First-principles data

At the r²SCAN+rVV10 level, ZnGa2TiN4 in I-42m shows a shear modulus μ of 82 GPa and a modulus of elasticity of 214 GPa.
At the DFT (r2SCAN) level, ilmenite-type ZnSnO3 shows a total magnetic moment per atom of 0.0 μB per atom.
At the DFT (r2SCAN) level, Mn4Ru3Ga2 in #2 shows a ρ_calc of 8.89 g cm⁻³, an energy relative to competing phases of 39 meV atom⁻¹, an E_coh per atom of 4.42 eV per atom and a density of states at the Fermi energy of 0.43 per eV per atom.
At the r²SCAN+rVV10 level, AgBiW2O8 in C2/m shows a conduction-band density of states effective mass of 2.46 m_e, a DOS effective mass m_d* for holes of 6.51 m_e, a smallest splitting between the lowest and next conduction bands near the conduction band minimum of 0.00 eV, a m*_e along the lightest axis of 1.27 m_e, an electron effective mass in the heaviest direction of 3.02 m_e and an energy of the lowest opposite-spin conduction state above the conduction band minimum of 0.00 eV.
At the DFT (r2SCAN) level, a neutral Pt vacancy in TbPt2In in Pnma (remark: 4f moments left out) shows a change in net magnetic moment per vacancy of 0.00 μB.
According to RPBE, the (110) surface of Ti2Cu3 in I4/mmm has a H adsorption energy (RPBE) of -0.79 eV.
At the r²SCANh level, Y7V8MoO32 in #5 shows a ΔH_f of -3.1 eV per atom.
According to hybrid DFT (HSE06), Pr7ScNb8O32 in #5 (remark: 4f levels left out) has a calculated E_gap of 5.2 eV.